First-principles data

- I4/mmm OsAl2(001)/Fm-3m NaF(100) junction: r2SCAN+rVV10 interface separation energy 1.10 J m⁻², shortest nearest-neighbor distance across the interface 2.08 Å, interface dipole Δ 3.90 eV
- P6/mmm NbAu2(10-10) contact to P2_12_12_1 BaSiO3(001): r2SCAN+rVV10 with HSE06 band edges (remark: this method failed a lab check: a barrier's change between two metals on one substrate) Schottky barrier height for electrons 0.322 eV, Schottky barrier height for holes 6.14 eV